When Ti(NMe2)4 adsorbed on bare Al(111) (coverage 0.91 per nm², intact) is calculated with rev-vdW-DF2 (remark: partly dissociated, with a bond stretched by over 18%), the shortest bond from adsorbate N to surface Al is 1.97 Å.